r2SCAN run on low-density a-InGaZnO4 containing one V_O, ρ = 5.53 g cm⁻³, sample-averaged (remark: a learned potential made the glass; not checked against measurements) finished: activation energy for long-range migration out of the deepest trap site, charge +2 = 1.39 eV